Calculated properties

SevenNet-0 (machine-learned potential) run on M'-GdTaO₄, (010) surface, thickness t = 10.9 Å finished: surface energy γ = 0.6 J/m2
DFT-HSE06 run on Zr₃Pd₂Pt₂As₄ (space group #42) finished: mean bond length at the Pd site for 7-fold coordination = 2.623 Å
DFT-r2SCAN run on Ti2GaC MAX phase (space group P63/mmc), Pt substituting for Ti, 1 in 16 finished: DOS within ~0.4 eV of E_F = 0.435 states/eV per atom
DFT-r2SCAN run on BaMg2LaCo (space group P4/mmm), neutral Co vacancy, 30-atom cell finished: mean outward NN displacement Δr around the defect = 0.065 Å, maximum host-atom displacement = 0.276 Å
DFT-r2SCAN run on Ta₈W (space group #139), neutral Hᵢ, 27-site supercell finished: maximum host-atom displacement = 0.064 Å
PET-OMat-S (machine-learned potential) run on Y₂Pt₅Cu₅ (space group #47), neutral V_Pt (next to 4 Cu, 5 Pt and 3 Y), 24-atom supercell, referenced to the pure elements finished: defect formation energy = 1.5 eV
r2SCAN+D3(BJ) run on Mg₂TeCl₂ (space group #12) finished: G_VRH = 19.24 GPa, Young's modulus (Voigt–Reuss–Hill average) = 47.57 GPa, VRH Poisson's ratio = 0.236, longitudinal sound speed in the polycrystalline material = 4.022 km/s, transverse wave speed c_T in a polycrystalline solid = 2.363 km/s, elastic Debye temperature θ_D = 271.0 K
DFT (LDA) run on ZnO (space group #160), (112̄0) surface, thickness t = 4.8 Å finished: E_vac − E_VBM = 5.9 eV; vs experiment: ZnO (P63mc): ionisation energy = 7.7 eV (hole-blocking layer, quoted as HOMO level)
mBJ run on GeSi₂ (space group #53), Co_Si (next to 4 Si), 1 in every 16 substituted (remark: doubtful) finished: net μ_spin per cell = 0.108 Bohr magnetons, largest local spin magnetic moment μ_spin = 0.117 Bohr magnetons
DFT-r2SCAN run on Pd₃Se₂ (space group #146) finished: DOS within ~0.4 eV of E_F = 0.379 states/eV per atom
DFT-HSE06 run on LiBaBi (space group #194), (112̄0) surface, thickness t = 12.4 Å finished: E_vac − E_VBM = 3.5 eV
DFT-r2SCAN run on TaMo (space group C2/m), (100) surface, 11.9 Å film finished: average nearest-neighbour interatomic distance = 2.686 Å, separation of the film's two opposite outermost atomic planes = 10.42 Å, shortest interatomic distance = 2.614 Å
DFT-PBEsol run on RhCu₈ (space group #139), (110) surface, thickness t = 21.5 Å finished: surface energy γ = 1.9 J/m2
DFT-HSE06 run on KAuCdS₂ (space group #13) finished: E_form = -0.8 eV atom⁻¹
PET-OMAD-S (machine-learned potential) run on Sr₃HfNb₂O₉ (space group #123), neutral V_Sr (site 2 of 2), 30-atom supercell, referenced to the pure elements finished: defect formation energy = 2.5 eV
TASK run on cubic SrTiO3 (space group Pm-3m), Zr substituting for Sr, 25% Zr (remark: doubtful: the cells may differ in a second way, such as a distortion that only some of them made, so their differences needn't come from the stated change) finished: computed widest gap in the density of states around E_F = 3.102 eV, computed energy separation between the highest filled and lowest empty states = 0.000 eV; vs experiment: undoped SrTiO3 (cubic perovskite, Pm-3m): band gap = 3.2 eV